Simulation summary

Q: What does r2SCAN+rVV10 give for a Ru atom (bonded to 7 C, and to 2 Al and Ru of the surface) of intact adsorbed (2,4-dimethylpentadienyl)(ethylcyclopentadienyl)ruthenium on RuAl(110) (clean surface) (coverage 1.00 per nm²) (remark: partly dissociated, with a bond stretched by over 18%)?
A: The minimum Ru–C bond length is 2.11 Å, the Ru-C bond length (max) is 2.28 Å, the length of the shortest bond from ruthenium to surface aluminum is 2.55 Å, the max. Ru-Al bond length (adsorbate-substrate) is 2.76 Å, the adsorbate–surface Ru–Ru bond length is 2.75 Å and the perpendicular height above the outermost heavy atom of the adsorbate-free substrate is 2.1 Å.